LAK on r2SCAN geometries predicts that a Ga atom (bonded to 5 O; 3.66 Å from the defect) at an O vacancy (charge +2; the missing O was bonded to 1 In, 1 Ga and 1 Zn; nearest metals In at 2.1 Å, Zn at 2.2 Å, Ga at 2.4 Å, Zn at 2.9 Å and Zn at 3.0 Å) in amorphous InGaZnO4 (remark: such values missed their lab check; a learned potential made the glass; the sign means little, as η is near 1) has a quadrupole coupling C_Q of ⁷¹Ga of -17.1 MHz.